La<sub>3</sub>Cu<sub>4</sub>Al<sub>2</sub>In<sub>2</sub> in Fmm2 was studied in DFT (r2SCAN) (remark: doubtful: it includes the strain energy of another functional's geometry), where its energy relative to the composition-weighted average of La<sub>3</sub>Cu<sub>4</sub>Al<sub>4</sub> and La<sub>3</sub>Cu<sub>4</sub>In<sub>4</sub> in their I-43m forms equals 3.382 meV per atom.